Calculations on an O atom (bonded to 3 In and 1 Zn; 3.02 Å from the defect) at interstitial H (charge -1; as H on metal; nearest metals In at 1.9 Å, In at 2.0 Å, Ga at 2.7 Å, Ga at 2.8 Å and Zn at 3.0 Å) in a-InGaZnO4 cooled at a rate of 3 × 10¹² K/s with HSE06 on r2SCAN geometries (remark: such values missed their lab check; a learned potential made the glass; usually not the lowest form at this charge) yield a ¹⁷O C_Q of -1.25 MHz.
With r2SCAN+rVV10 on rescaled r2SCAN geometries, we obtain for the O_i defect in Al1 C1 Ti2 (space group #194) (O2 partial pressure of 1 bar, provided no compound precipitates) (remark: not checked against measurements; beyond the dilute limit, so only a formal value) a log10 of the equilibrium concentration of dissolved O in atoms per host atom at 100 °C of 50.9, a log10 of the equilibrium concentration of dissolved O in atoms per host atom at 400 °C of 25.9 and a log10 of the equilibrium concentration of dissolved O in atoms per host atom at 800 °C of 14.4.